First-principles data

diffusion of the Si self-interstitial along the coincidence interface of tetragonal WSi2(110) with Ta-terminated WC-type TaN(0001) (4:9 coincidence cell, rotation angle 0.2°, TaN strained by 3.1% and 2.3%) was studied in RPBE (remark: the same calculation in r2SCAN missed its lab check; an idealized interface), where its segregation energy from the same defect in bulk WSi2 (negative if bound) equals -2.71 eV.